Relaxed structures from a DFT study of Ta substituting for Si at the coincidence interface of Si-terminated CoSi2(111) with β-Si3N4(0001)

They can include metastable forms and reference structures, such as a clean host or a free molecule. Learned potentials proposed many of the starting structures, and made any amorphous part.

A slab (Co20N32Si63Ta), relaxed in r2SCAN with the first 26 atoms held:
116
Lattice="7.5171 0 0 -3.7586 6.51 0 0 0 38.84" pbc="T T F"
Si 0.153 2.648 15.513
N -0.004 4.341 15.516
Si -1.548 5.051 15.513
Si 1.383 5.323 15.513
N 2.367 0.247 15.559
N 6.115 1.93 15.559
N 2.783 4.335 15.559
N 0.917 2.176 16.954
N -2.339 4.626 16.954
N 1.41 6.22 16.954
Si 2.268 1.125 17.071
Si 5.404 1.406 17.071
N 3.755 2.171 17.07
Si 3.593 3.981 17.071
Si 0.194 2.171 18.574
Si -1.982 5.254 18.574
Si 1.775 5.597 18.574
Si 3.755 2.171 18.934
Co 1.993 0.845 19.334
Co 5.784 1.308 19.334
Co 3.487 4.359 19.334
Co -0.004 4.341 19.508
Si 7.513 0.001 20.088
Si 3.926 0.006 20.184
Si 1.795 3.105 20.184
Si 5.544 3.401 20.184
Ta -0.385 4.013 5.377
N 0.8 5.277 5.731
Si 0.367 1.809 6.724
Si -2.401 5.267 6.712
N 1.591 0.473 6.779
N 6.245 1.182 6.751
N 3.346 4.885 6.794
Si 2.009 5.948 6.773
N 3.738 2.174 8.024
Si 2.31 1.198 8.21
Si 5.289 1.431 8.224
Si 3.622 3.897 8.219
N 1 2.313 8.285
N -2.262 4.464 8.28
N 1.254 6.244 8.305
N 2.35 0.239 9.662
N 6.118 1.931 9.667
Si 0.163 2.664 9.707
N 2.783 4.349 9.672
Si -1.545 5.03 9.705
Si 1.366 5.33 9.72
N -0.004 4.344 9.798
Si 2.369 1.148 11.145
N 3.751 2.169 11.123
Si 5.327 1.487 11.151
N 0.967 2.138 11.157
Si 3.561 3.876 11.151
N -2.398 4.595 11.158
N 1.416 6.288 11.165
N 2.37 0.225 12.617
N 6.129 1.949 12.619
Si 0.19 2.638 12.614
N -0.003 4.341 12.632
N 2.761 4.34 12.62
Si -1.576 5.023 12.614
Si 1.374 5.361 12.618
Si 2.375 1.156 14.085
Si 5.322 1.485 14.087
N 0.971 2.145 14.074
N 3.754 2.17 14.099
Si 3.566 3.871 14.087
N -2.393 4.593 14.074
N 1.409 6.284 14.076
Si 1.887 1.033 21.674
Si 5.675 1.131 21.672
Si 3.7 4.363 21.671
Si -0.005 4.347 21.768
Co 3.808 0.014 22.447
Co 7.512 0.003 22.444
Co 1.856 3.21 22.442
Co 5.599 3.304 22.446
Si -0.037 2.171 23.226
Si 3.755 2.174 23.223
Si 1.892 5.402 23.227
Si -1.869 5.459 23.228
Si -0.006 0.011 24.755
Si 3.763 0.012 24.758
Si -1.89 3.273 24.755
Si 1.868 3.255 24.753
Co -0.014 2.18 25.512
Co 3.752 2.185 25.522
Co -1.884 5.442 25.521
Co 1.882 5.426 25.519
Si 1.868 1.101 26.283
Si 5.634 1.092 26.282
Si -0.005 4.348 26.287
Si 3.757 4.354 26.306
Si -0.01 2.187 27.81
Si 3.75 2.197 27.823
Si -1.892 5.441 27.821
Si 1.88 5.438 27.818
Co 1.882 1.098 28.584
Co 5.617 1.094 28.583
Co -0.007 4.37 28.588
Co 3.754 4.358 28.63
Si -0.007 0.026 29.357
Si 3.75 0.017 29.408
Si -1.879 3.265 29.357
Si 1.867 3.268 29.357
Si 1.869 1.11 30.868
Si 5.632 1.109 30.867
Si -0.007 4.361 30.874
Si 3.751 4.364 30.926
Co -0.008 0.049 31.633
Co -1.865 3.264 31.631
Co 1.851 3.265 31.632
Co 3.75 0.025 31.714
Si 3.752 2.208 32.258
Si -1.9 5.439 32.261
Si 1.884 5.44 32.263

A slab (Co20N32Si64), relaxed in r2SCAN with the first 26 atoms held:
116
Lattice="7.5171 0 0 -3.7586 6.51 0 0 0 38.84" pbc="T T F"
Si 0.153 2.648 15.513
N -0.004 4.341 15.516
Si -1.548 5.051 15.513
Si 1.383 5.323 15.513
N 2.367 0.247 15.559
N 6.115 1.93 15.559
N 2.783 4.335 15.559
N 0.917 2.176 16.954
N -2.339 4.626 16.954
N 1.41 6.22 16.954
Si 2.268 1.125 17.071
Si 5.404 1.406 17.071
N 3.755 2.171 17.07
Si 3.593 3.981 17.071
Si 0.194 2.171 18.574
Si -1.982 5.254 18.574
Si 1.775 5.597 18.574
Si 3.755 2.171 18.934
Co 1.993 0.845 19.334
Co 5.784 1.308 19.334
Co 3.487 4.359 19.334
Co -0.004 4.341 19.508
Si 7.513 0.001 20.088
Si 3.926 0.006 20.184
Si 1.795 3.105 20.184
Si 5.544 3.401 20.184
N 0.534 4.151 6.21
N 1.883 0.293 6.737
N 6.295 1.836 6.75
N 3.25 4.769 6.824
Si 0.12 2.727 6.909
Si 1.603 5.153 6.88
Si -2.751 5.51 7.081
Si 2.327 1.129 8.134
Si 5.402 1.441 8.088
N 3.77 2.077 8.058
N 1.337 6.219 8.182
N 1.095 2.336 8.298
Si 3.594 3.736 8.296
N -2.364 4.465 8.347
N 2.336 0.228 9.665
N 6.153 1.876 9.652
Si 0.19 2.628 9.72
N -0.004 4.332 9.713
N 2.764 4.33 9.701
Si -1.552 5.028 9.732
Si 1.367 5.343 9.693
Si 2.383 1.14 11.137
Si 5.34 1.482 11.126
N 3.763 2.165 11.121
N 1.399 6.28 11.142
N 0.987 2.142 11.171
Si 3.559 3.866 11.172
N -2.392 4.577 11.176
N 2.376 0.223 12.618
N 6.135 1.931 12.61
Si 0.191 2.629 12.617
N -0.003 4.335 12.614
N 2.762 4.346 12.629
Si -1.573 5.023 12.623
Si 1.371 5.358 12.609
Si 2.378 1.156 14.086
Si 5.324 1.482 14.083
N 0.974 2.145 14.076
N 3.756 2.171 14.096
Si 3.567 3.871 14.093
N -2.39 4.589 14.077
N 1.404 6.281 14.069
Si 1.885 1.033 21.672
Si 5.675 1.132 21.671
Si 3.699 4.364 21.671
Si -0.006 4.347 21.768
Co 3.807 0.013 22.446
Co 7.51 0.004 22.446
Co 1.854 3.208 22.443
Co 5.599 3.303 22.446
Si -0.038 2.17 23.227
Si 3.754 2.174 23.22
Si 1.892 5.4 23.226
Si -1.871 5.457 23.228
Si 3.761 0.009 24.757
Si 7.51 0.008 24.757
Si 1.868 3.254 24.756
Si 5.625 3.271 24.758
Co -0.015 2.178 25.517
Co 3.751 2.179 25.517
Co -1.883 5.442 25.517
Co 1.877 5.426 25.515
Si 1.869 1.1 26.286
Si 5.63 1.091 26.285
Si -0.007 4.351 26.288
Si 3.756 4.353 26.285
Si -0.009 2.193 27.82
Si 3.75 2.193 27.823
Si -1.886 5.45 27.821
Si 1.874 5.447 27.819
Co 1.871 1.107 28.586
Co 5.628 1.104 28.587
Co -0.007 4.36 28.587
Co 3.754 4.359 28.587
Si -0.007 0.017 29.376
Si 3.749 0.016 29.374
Si -1.885 3.271 29.375
Si 1.872 3.274 29.374
Si 1.871 1.115 30.889
Si 5.631 1.115 30.889
Si -0.007 4.37 30.89
Si 3.752 4.371 30.889
Co -0.007 0.03 31.665
Co 3.751 0.03 31.661
Co -1.886 3.285 31.662
Co 1.872 3.285 31.662
Si -0.007 2.198 32.319
Si 3.752 2.197 32.316
Si -1.887 5.453 32.318
Si 1.872 5.453 32.319

A slab (Co20N32Si63Ta, net moment 1 μB), relaxed in r2SCAN with the first 26 atoms held:
116
Lattice="7.5171 0 0 -3.7586 6.51 0 0 0 38.84" pbc="T T F"
Si 0.153 2.648 15.513
N -0.004 4.341 15.516
Si -1.548 5.051 15.513
Si 1.383 5.323 15.513
N 2.367 0.247 15.559
N 6.115 1.93 15.559
N 2.783 4.335 15.559
N 0.917 2.176 16.954
N -2.339 4.626 16.954
N 1.41 6.22 16.954
Si 2.268 1.125 17.071
Si 5.404 1.406 17.071
N 3.755 2.171 17.07
Si 3.593 3.981 17.071
Si 0.194 2.171 18.574
Si -1.982 5.254 18.574
Si 1.775 5.597 18.574
Si 3.755 2.171 18.934
Co 1.993 0.845 19.334
Co 5.784 1.308 19.334
Co 3.487 4.359 19.334
Co -0.004 4.341 19.508
Si 7.513 0.001 20.088
Si 3.926 0.006 20.184
Si 1.795 3.105 20.184
Si 5.544 3.401 20.184
Ta -0.384 4.014 5.394
N 0.805 5.286 5.722
Si 0.373 1.8 6.725
Si -2.406 5.269 6.71
N 1.594 0.473 6.778
N 6.247 1.187 6.753
N 3.344 4.889 6.795
Si 2.008 5.953 6.771
N 3.738 2.176 8.023
Si 2.311 1.198 8.212
Si 5.289 1.432 8.226
Si 3.623 3.898 8.219
N 0.999 2.312 8.285
N -2.26 4.463 8.277
N 1.254 6.245 8.303
N 2.35 0.239 9.661
N 6.119 1.931 9.668
Si 0.163 2.664 9.709
N 2.784 4.351 9.67
Si -1.545 5.03 9.704
Si 1.366 5.331 9.719
N -0.003 4.344 9.794
Si 2.37 1.148 11.146
N 3.751 2.17 11.12
Si 5.327 1.488 11.152
N 0.967 2.138 11.157
Si 3.561 3.877 11.151
N -2.397 4.595 11.156
N 1.416 6.288 11.164
N 2.37 0.225 12.616
N 6.129 1.949 12.619
Si 0.19 2.638 12.615
N -0.003 4.341 12.629
N 2.762 4.34 12.619
Si -1.576 5.023 12.613
Si 1.374 5.361 12.618
Si 2.376 1.156 14.086
Si 5.322 1.485 14.088
N 0.972 2.145 14.073
N 3.754 2.17 14.097
Si 3.566 3.872 14.088
N -2.393 4.593 14.073
N 1.409 6.284 14.075
Si 1.887 1.033 21.674
Si 5.675 1.131 21.672
Si 3.699 4.363 21.671
Si -0.005 4.347 21.768
Co 3.808 0.014 22.447
Co 7.512 0.003 22.444
Co 1.856 3.209 22.442
Co 5.599 3.304 22.446
Si -0.037 2.171 23.226
Si 3.755 2.174 23.223
Si 1.892 5.402 23.227
Si -1.869 5.459 23.228
Si -0.006 0.011 24.754
Si 3.763 0.012 24.758
Si -1.89 3.273 24.755
Si 1.867 3.255 24.753
Co -0.014 2.18 25.512
Co 3.752 2.185 25.522
Co -1.884 5.442 25.521
Co 1.882 5.426 25.519
Si 1.867 1.101 26.283
Si 5.634 1.092 26.282
Si -0.005 4.348 26.287
Si 3.757 4.354 26.305
Si -0.01 2.187 27.81
Si 3.75 2.197 27.823
Si -1.892 5.441 27.821
Si 1.88 5.438 27.818
Co 1.882 1.098 28.584
Co 5.616 1.094 28.583
Co -0.007 4.37 28.588
Co 3.754 4.358 28.63
Si -0.008 0.026 29.357
Si 3.75 0.017 29.409
Si -1.879 3.265 29.357
Si 1.867 3.268 29.357
Si 1.869 1.11 30.868
Si 5.632 1.109 30.867
Si -0.007 4.361 30.874
Si 3.751 4.364 30.926
Co -0.008 0.049 31.633
Co -1.866 3.264 31.631
Co 1.851 3.265 31.633
Co 3.75 0.025 31.715
Si 3.752 2.208 32.258
Si -1.9 5.439 32.261
Si 1.884 5.44 32.263
